First-principles data

When In$_3$Ga$_5$P$_2$As$_6$ [R3m] ((0001) biaxial strain, ε = +0.8%) is calculated with DFT-r2SCAN, the lattice constant a is 4.116 Å, the unit cell dimension c is 80.15 Å, the mass per unit volume is 5.101 g cm⁻³, the avg. NN distance r$_{NN}$ is 2.475 Å, the shortest center-to-vertex distance in the In coordination polyhedron is 2.556 Å and the longest In–neighbour distance in the first coordination sphere is 2.639 Å.
We ran HSE06+D3 on GaSF [R3m] (at 2 GPa) and found that its lowest zone-centre optic mode frequency (negative when imaginary) is 110.0 cm-1.
We ran DFT-PBEsol on Ca$_2$La$_2$O$_2$S$_3$ [C2/m] (remark: doubtful: it relaxed to a cell whose proportions differ from the given one's by over 8%) and found that its aggregate shear-wave velocity V$_S$ is 2.846 km/s and its elastic-constant Debye temperature T$_D$ is 334.0 K.
We ran DFT-HSE06 on MgSnN$_2$ [I4$_1$/amd] and found that its heat of formation is -0.26 eV atom⁻¹.
When CuSnBi [F-43m] (at 3 GPa) is calculated with HISS, the computed bandgap energy is 0.00 eV.
When K$_2$AlGaS$_4$ [C2] is calculated with TPSSh (remark: doubtful: it includes the strain energy of another functional's geometry), the alloy formation enthalpy from the C2/c parent compounds KAlS$_2$ and KGaS$_2$ is 1.410 meV atom⁻¹.
When AgAuIn$_2$ [P-3m1] is calculated with DFT-PBEsol, the lowest zone-centre optic mode frequency (negative when imaginary) is 78.51 cm-1.
Experimentally, ZrO2 (tetragonal, P42/nmc) has a smallest direct gap of 5.87 eV (film, nanostructure, 5 nm layers in Al2O3 nanolaminate, Al2O3 absorption subtracted, optical transmission and reflection). We ran PBEsol0 on t-ZrO$_2$ and found that its computed direct band gap is 6.489 eV.
We ran PET-OMat-S (machine-learned potential) on Al$_4$PAs$_2$Sb [I-42m] (uniaxial strain ∥ [100]: +1%) and found that its atomic volume is 24.4 Å^3/atom.
We ran rVV10 on ZrMn$_2$S$_6$ [P-3m1] and found that its lowest zone-centre optic mode frequency (negative when imaginary) is 29.01 cm-1.
When BaMg$_2$SbBi [P3m1] is calculated with DFT-r2SCAN, the atomic volume is 33.3 Å^3/atom.
When Ag2HgSiS2Se2 [C2] is calculated with DFT-r2SCAN (remark: without LO-TO splitting), the highest-frequency Γ mode without LO–TO splitting is 503 cm-1.